* iron cobalt boride (FeCoB) (space group Fmmm), (111) face: r²SCAN E_vac − E_F 4.38 eV